monoclinic GeMoSiTaTi2 (space group Pm), SL with (m, n) = (2, 2) by GGA-PBEsol => mean atomic volume 15.2 Å3/atom